Computed values

We ran r²SCAN on WGe2 (I4/mmm) (at 3 GPa) and found that its minimum optical phonon frequency ω_min at the Γ point (imaginary modes negative) is 173.7 1/cm.
When rhombohedral Co6HgSn (R-3m, no. 166) is calculated with SevenNet-l3i5 (machine-learned potential), the minimum optical phonon frequency ω_min at the Γ point (imaginary modes negative) is 43.25 1/cm.
When HgZnS2 (P3m1) (-0.5% biaxial strain in the (10-10) plane) is calculated with PET-OMAD-S+D3(BJ) (machine-learned potential), the minimum optical phonon frequency ω_min at the Γ point (imaginary modes negative) is 34.40 1/cm.
When tetragonal NaScTe2 (I4/mcm, no. 140) is calculated with MACE-MPA-0 (machine-learned potential), the minimum optical phonon frequency ω_min at the Γ point (imaginary modes negative) is 28.25 1/cm.
We ran GGA-PBE on trigonal Ag3FBr2 (P-3m1, no. 164) and found that its minimum optical phonon frequency ω_min at the Γ point (imaginary modes negative) is 30.71 1/cm.
When tetragonal BaAl2ZrO6 (P4/mmm, no. 123) is calculated with SevenNet-l3i5 (machine-learned potential), the minimum optical phonon frequency ω_min at the Γ point (imaginary modes negative) is -218.9 1/cm.
We ran GGA-PBEsol on hexagonal TaMn2 (P63/mmc, no. 194) and found that its minimum optical phonon frequency ω_min at the Γ point (imaginary modes negative) is 78.94 1/cm.
We ran GGA-PBEsol on rhombohedral InGaAsSb (R3m, no. 160) and found that its minimum optical phonon frequency ω_min at the Γ point (imaginary modes negative) is 41.60 1/cm.
We ran SevenNet-0 (machine-learned potential) on rhombohedral TiMoN (R3m, no. 160) and found that its minimum optical phonon frequency ω_min at the Γ point (imaginary modes negative) is 197.1 1/cm.
We ran MACE-MPA-0 (machine-learned potential) on Sr2HfPbO6 (P4/mmm) and found that its minimum optical phonon frequency ω_min at the Γ point (imaginary modes negative) is -88.11 1/cm.
When PdPtBr4 (Pc) is calculated with GGA-PBEsol, the minimum optical phonon frequency ω_min at the Γ point (imaginary modes negative) is 32.27 1/cm.
When orthorhombic ZnSnS2 (Pmm2, no. 25) is calculated with PW91, the minimum optical phonon frequency ω_min at the Γ point (imaginary modes negative) is -85.15 1/cm.
We ran GGA-PBE on orthorhombic MgZnF4 (Cmmm, no. 65) (+1.5% shear strain between [010] and [001]) and found that its minimum optical phonon frequency ω_min at the Γ point (imaginary modes negative) is 79.89 1/cm and its ⟨ε∞⟩ is 2.218.
We ran MACE-MPA-0 (machine-learned potential) on hexagonal InGaS3 (P63/mmc, no. 194) and found that its minimum optical phonon frequency ω_min at the Γ point (imaginary modes negative) is -106.0 1/cm.
When tetragonal hafnium zirconate (I-4m2, no. 119) is calculated with GGA-PBE, the minimum optical phonon frequency ω_min at the Γ point (imaginary modes negative) is 127.1 1/cm and the ⟨ε∞⟩ is 4.258.
We ran Tersoff (force field) on orthorhombic GeSi3 (Pmn21, no. 31) (+1.5% biaxial strain in the (001) plane, other dimensions held) and found that its minimum optical phonon frequency ω_min at the Γ point (imaginary modes negative) is 134.4 1/cm.
We ran GGA-PBE on a two-dimensional (2D) nanosheet of WSeTe (+2% biaxial strain in its plane) and found that its minimum optical phonon frequency ω_min at the Γ point (imaginary modes negative) is 134.7 1/cm.
When ferroelectric lithium metaniobate is calculated with DFT-LDA, the minimum optical phonon frequency ω_min at the Γ point (imaginary modes negative) is 153.7 1/cm.
We ran PBE+D4 on cubic boron nitride (F-43m, no. 216) (-1% biaxial strain in the (001) plane) and found that its minimum optical phonon frequency ω_min at the Γ point (imaginary modes negative) is 1061 1/cm and its ⟨ε∞⟩ is 4.585. As measured, unstrained BN (cubic, F-43m) has an electronic permittivity of 4.5 (300 K).
We ran SevenNet-l3i5+D3(BJ) (machine-learned potential) on CsCl-type rubidium bromide (+0.75% uniaxial strain along [110]) and found that its minimum optical phonon frequency ω_min at the Γ point (imaginary modes negative) is 71.58 1/cm.
We ran MACE-MPA-0 (machine-learned potential) on tetragonal ScCd4 (I4/m, no. 87) and found that its minimum optical phonon frequency ω_min at the Γ point (imaginary modes negative) is 50.51 1/cm.
We ran GGA-PBEsol on cubic SrTiO3 (Pm-3m) (+1.5% biaxial strain in the (001) plane) and found that its minimum optical phonon frequency ω_min at the Γ point (imaginary modes negative) is -169.4 1/cm and its ⟨ε∞⟩ is 6.359. Measurements on unstrained SrTiO3 (perovskite, Pm-3m) find an electronic permittivity of 5.2.
When rhombohedral InGaAl2O6 (R3, no. 146) is calculated with PBE+D3(BJ), the minimum optical phonon frequency ω_min at the Γ point (imaginary modes negative) is 158.5 1/cm.
We ran MACE-MPA-0 (machine-learned potential) on Ba3Ti2NbO9 (Cmmm) and found that its minimum optical phonon frequency ω_min at the Γ point (imaginary modes negative) is -192.5 1/cm.